Within DFT-r2SCAN, CaCl2 (Pbca) is found to have a 11 component of the elastic stiffness tensor in Voigt notation of 65.8 GPa, a 12 component of the elastic stiffness tensor in Voigt notation of 18.8 GPa, a 13 component of the elastic stiffness tensor in Voigt notation of 22.9 GPa, a 22 component of the elastic stiffness tensor in Voigt notation of 52.2 GPa, a 23 component of the elastic stiffness tensor in Voigt notation of 28.8 GPa and a 33 component of the elastic stiffness tensor in Voigt notation of 75.1 GPa.
SnBi2S4 (Pnma) was studied in r²SCAN+rVV10 shifted to the HSE06 gap, where its calculated absorption onset relative to the band gap equals 0.39 eV, its direct absorption edge (α = 10 μm⁻¹) equals 2.05 eV, its direct-transition absorption coefficient α(589 nm) equals 13 per μm and its theoretical maximum power conversion efficiency of a 0.5 μm thick solar cell from direct absorption equals 22.9 %.
Within DFT-r2SCAN, CaTeO3 (Pnma) is found to have a conduction-band density-of-states effective mass of 4.9 m₀, a conduction-band effective DOS at room temperature of 2.8e+20 cm^-3, an energy difference between the first and second conduction bands of 0.00 eV, a m_h* of 1.5 m₀, a m*_DOS,h of 2.1 m₀ and a hole effective density of states (Nv) at room temperature of 7.8e+19 cm^-3.
Within DFT-r2SCAN, Ca2La7 (P-31m) is found to have a 11 component of the elastic stiffness tensor in Voigt notation of 47.1 GPa, a 12 component of the elastic stiffness tensor in Voigt notation of 14.2 GPa, a 13 component of the elastic stiffness tensor in Voigt notation of 5.5 GPa, a 33 component of the elastic stiffness tensor in Voigt notation of 51.4 GPa, a 44 component of the elastic stiffness tensor in Voigt notation of 10.6 GPa and a 15 component of the elastic stiffness tensor in Voigt notation of 6.0 GPa.